Calculated properties

Pb3Sn2S2Se3 (R3m), -1.5% biaxial strain in the (11-20) plane by PBEsol -> frequency of the lowest Γ-point optical mode (negative values denote imaginary frequencies) 35.20 cm⁻¹
InRu2Ta (Fm-3m) by r2SCAN -> frequency of the lowest Γ-point optical mode (negative values denote imaginary frequencies) 142.9 cm⁻¹
IrNb4 (I4/m) by PET-OMat-S (machine-learned potential) -> frequency of the lowest Γ-point optical mode (negative values denote imaginary frequencies) 103.5 cm⁻¹
ZnTe (P6422) by optB86b-vdW -> frequency of the lowest Γ-point optical mode (negative values denote imaginary frequencies) 48.80 cm⁻¹
GaIn3Sb4 (I-42m) by r2SCAN -> frequency of the lowest Γ-point optical mode (negative values denote imaginary frequencies) 44.07 cm⁻¹
SnCdAs2 (P-4m2), -1.2% biaxial strain parallel to (001) by r2SCAN -> frequency of the lowest Γ-point optical mode (negative values denote imaginary frequencies) 43.00 cm⁻¹, average lattice thermal conductivity at room temperature 9.763 W m⁻¹ K⁻¹, lattice contribution to the thermal conductivity normal to the c axis at room temperature 10.31 W m⁻¹ K⁻¹, κ_L,c(300 K) 8.675 W m⁻¹ K⁻¹, Tr(κ_L)/3 at room temperature with zero isotopic mass variance 10.04 W m⁻¹ K⁻¹; vs measured: unstrained SnCdAs2 (I-42d): thermal conductivity = 4 W/(m K) (298 K); unstrained SnCdAs2 (chalcopyrite, I-42d): thermal conductivity = 4 W/(m K) (300 K)
ScTaO4 (C2/c), on the lattice of YTaO4 by PBEsol -> frequency of the lowest Γ-point optical mode (negative values denote imaginary frequencies) 69.83 cm⁻¹, mean high-frequency relative permittivity 5.362, zero-frequency electronic refractive index (directional average) 2.316
TlRbCs2Cl4 (I4/mmm), -1% [001] uniaxial strain by PBEsol+D3(BJ) -> frequency of the lowest Γ-point optical mode (negative values denote imaginary frequencies) -31.34 cm⁻¹
Zn2HgMgSe4 (P-4m2) by HSE06 -> frequency of the lowest Γ-point optical mode (negative values denote imaginary frequencies) 32.24 cm⁻¹
LiAg2SbS4 (I-4), -0.5% uniaxial strain along [110] by HSE06 -> frequency of the lowest Γ-point optical mode (negative values denote imaginary frequencies) 34.73 cm⁻¹
Ga2Zn2AlBa (P-3m1) by PBEsol -> frequency of the lowest Γ-point optical mode (negative values denote imaginary frequencies) 45.58 cm⁻¹
YSeI (Pmmn), -1% biaxial strain parallel to (001) by LDA -> frequency of the lowest Γ-point optical mode (negative values denote imaginary frequencies) 37.27 cm⁻¹
SnAlO3 (P-31m) by PET-MAD-S 1.6 (machine-learned potential) -> frequency of the lowest Γ-point optical mode (negative values denote imaginary frequencies) 60.47 cm⁻¹, average lattice thermal conductivity at room temperature 17.77 W m⁻¹ K⁻¹, lattice contribution to the thermal conductivity normal to the c axis at room temperature 19.39 W m⁻¹ K⁻¹, κ_L,c(300 K) 14.52 W m⁻¹ K⁻¹, Tr(κ_L)/3 at room temperature with zero isotopic mass variance 18.07 W m⁻¹ K⁻¹
Au3AsTe4 (I-42m), under biaxial strain of +2.25% in the (001) plane, other dimensions fixed by PBEsol -> frequency of the lowest Γ-point optical mode (negative values denote imaginary frequencies) 30.73 cm⁻¹
MgBi2O6 (P42/mnm) by PBEsol -> frequency of the lowest Γ-point optical mode (negative values denote imaginary frequencies) 65.08 cm⁻¹
Ag3CrS4 (P-43m), in the CrAg3Se4 lattice by PBEsol -> frequency of the lowest Γ-point optical mode (negative values denote imaginary frequencies) 46.97 cm⁻¹